We ran r2SCAN+U (U by linear response) on cubic TlCoCl₃ (Pm3̄m) (element: Co) and found that its band gap by r2SCAN with its own U alone is 4.28 eV. We ran r2SCAN+U (U by linear response) on Rb2NiPdF6 (R3m) (element: Pd) and found that its band gap by r2SCAN with its own U alone is 4.58 eV.